The etch step (*O)3SiF + HF(g) → (*O)2SiF2 + *OH (HF breaking the Si-O back bond; once the site has reacted with 1 HF) on bare α-quartz SiO<sub>2</sub>(0001) reconstructed into surface Si–O–Si bridges (1.44 nm² surface cell) was studied in RPBE//r²SCAN+rVV10 (remark: not checked against measurements), where its reactant adsorption energy (negative if bound) equals -0.05 eV, its reaction energy ΔE<sub>r</sub> (product relative to isolated reactants) equals 0.45 eV and its reaction energy at the most favourable site found (product relative to separated reactants) equals -0.07 eV.